Within r2SCAN+rVV10, C13H8Cu2N3O4 in Cc, no. 9 is found to have an electrons per atom (filled shells, Cu 3d) of 9.4, a band centre from the valence band top (filled shells, Cu 3d) of -1.78 eV, an electrons per atom (filled shells, C 2p) of 2.4, a band centre from the valence band top (filled shells, C 2p) of -5.53 eV, an electrons per atom (filled shells, O 2p) of 4.7 and a band centre from the valence band top (filled shells, O 2p) of -4.19 eV.
Ca2Ni3IrAs4 in P-4m2 was studied in r²SCAN, where its electrons per atom (filled shells, Ni 3d) equals 8.9, its band centre from the Fermi level (filled shells, Ni 3d) equals -2.26 eV, its electrons per atom (filled shells, Ir 5d) equals 8.1, its band centre from the Fermi level (filled shells, Ir 5d) equals -3.16 eV, its electrons per atom (filled shells, As 4s) equals 1.7 and its band centre from the Fermi level (filled shells, As 4s) equals -11.89 eV.
Within r²SCAN, BaMo2O4(PO4)2 in P21/c is found to have an electrons per atom (filled shells, O 2p) of 4.9 and a band centre from the valence band top (filled shells, O 2p) of -2.42 eV.
LuCuSeS in P3m1 was studied in r²SCAN, where its electrons per atom (filled shells, Lu 5d) equals 1.9, its electrons per atom (filled shells, Lu 4f) equals 14, its band centre from the valence band top (filled shells, Lu 4f) equals -5.22 eV, its electrons per atom (filled shells, Cu 3d) equals 9.8, its band centre from the valence band top (filled shells, Cu 3d) equals -2.05 eV and its electrons per atom (filled shells, Se 4p) equals 4.8.
Within r²SCAN, ZrZnGa in Pnma is found to have an electrons per atom (filled shells, Zr 4d) of 3.3, a band centre from the Fermi level (filled shells, Zr 4d) of -2.00 eV, an electrons per atom (filled shells, Zn 3d) of 9.9, a band centre from the Fermi level (filled shells, Zn 3d) of -7.69 eV, an electrons per atom (filled shells, Ga 4s) of 1.3 and a band centre from the Fermi level (filled shells, Ga 4s) of -7.18 eV.
intermetallic Mn3Fe in Pmm2, no. 25 was studied in r²SCAN, where its electrons per atom (filled shells, Mn 3d) equals 5.7, its band centre from the Fermi level (filled shells, Mn 3d) equals -2.83 eV, its electrons per atom (filled shells, Fe 3d) equals 6.7 and its band centre from the Fermi level (filled shells, Fe 3d) equals -2.70 eV.
CrRh2Pd in P4/mmm was studied in r²SCAN, where its electrons per atom (filled shells, Cr 3d) equals 4.9, its band centre from the Fermi level (filled shells, Cr 3d) equals -2.18 eV, its electrons per atom (filled shells, Rh 4d) equals 8.3, its band centre from the Fermi level (filled shells, Rh 4d) equals -2.72 eV, its electrons per atom (filled shells, Pd 4d) equals 9.3 and its band centre from the Fermi level (filled shells, Pd 4d) equals -2.97 eV.
NbAs (niobium arsenide) in Cmcm, no. 63 was studied in r²SCAN, where its electrons per atom (filled shells, Nb 4d) equals 4.3, its band centre from the Fermi level (filled shells, Nb 4d) equals -3.00 eV, its electrons per atom (filled shells, As 4s) equals 1.5, its band centre from the Fermi level (filled shells, As 4s) equals -12.16 eV, its electrons per atom (filled shells, As 4p) equals 3.5 and its band centre from the Fermi level (filled shells, As 4p) equals -4.41 eV.
Within r2SCAN+rVV10, GeI3Br4 in Amm2, no. 38 is found to have an electrons per atom (filled shells, Ge 4s) of 1.2, a band centre from the Fermi level (filled shells, Ge 4s) of -11.21 eV, an electrons per atom (filled shells, Ge 4p) of 2.1, an electrons per atom (filled shells, I 5p) of 5.0, a band centre from the Fermi level (filled shells, I 5p) of -2.75 eV and an electrons per atom (filled shells, Br 4p) of 5.2.
Within r2SCAN+rVV10, CaLa2Se4 (calcium lanthanum selenide) in P2/m, no. 10 is found to have an electrons per atom (filled shells, La 5d) of 1.8, an electrons per atom (filled shells, La 4f) of 0.2, a band centre from the valence band top (filled shells, La 4f) of -1.00 eV, an electrons per atom (filled shells, Se 4p) of 4.8 and a band centre from the valence band top (filled shells, Se 4p) of -1.54 eV.
Ir4Ag2B3 (iridium silver boride) in Amm2, no. 38 was studied in r²SCAN, where its electrons per atom (filled shells, Ir 5d) equals 7.9, its band centre from the Fermi level (filled shells, Ir 5d) equals -3.70 eV, its electrons per atom (filled shells, Ag 4d) equals 9.8, its band centre from the Fermi level (filled shells, Ag 4d) equals -4.55 eV, its electrons per atom (filled shells, B 2p) equals 2.5 and its band centre from the Fermi level (filled shells, B 2p) equals -5.26 eV.
Within r2SCAN+rVV10, IrSe2Br12 in C2/m is found to have an electrons per atom (filled shells, Ir 5d) of 7.3, a band centre from the valence band top (filled shells, Ir 5d) of -2.93 eV, an electrons per atom (filled shells, Se 4p) of 3.2, an electrons per atom (filled shells, Br 4p) of 5.2 and a band centre from the valence band top (filled shells, Br 4p) of -2.24 eV.
La3Ni2Ga in P21/c was studied in r²SCAN, where its electrons per atom (filled shells, La 5d) equals 2.3, its band centre from the Fermi level (filled shells, La 5d) equals -1.74 eV, its electrons per atom (filled shells, La 4f) equals 0.2, its band centre from the Fermi level (filled shells, La 4f) equals -1.45 eV, its electrons per atom (filled shells, Ni 3d) equals 8.8 and its band centre from the Fermi level (filled shells, Ni 3d) equals -2.06 eV.
Fr2RuF6 (francium ruthenium fluoride) in P-3m1, no. 164 was studied in r²SCAN, where its electrons per atom (filled shells, Ru 4d) equals 5.6, its band centre from the valence band top (filled shells, Ru 4d) equals -4.08 eV, its electrons per atom (filled shells, F 2p) equals 5.6 and its band centre from the valence band top (filled shells, F 2p) equals -4.68 eV.
intermetallic ScNb4Ru5 in P4/mmm, no. 123 was studied in r²SCAN, where its electrons per atom (filled shells, Sc 3d) equals 1.8, its band centre from the Fermi level (filled shells, Sc 3d) equals -2.67 eV, its electrons per atom (filled shells, Nb 4d) equals 4.0, its band centre from the Fermi level (filled shells, Nb 4d) equals -3.49 eV, its electrons per atom (filled shells, Ru 4d) equals 7.3 and its band centre from the Fermi level (filled shells, Ru 4d) equals -3.33 eV.
AgAuTe2 (silver gold telluride) in P4/mmm, no. 123 was studied in r²SCAN, where its electrons per atom (filled shells, Te 5p) equals 4.4 and its band centre from the Fermi level (filled shells, Te 5p) equals -3.13 eV.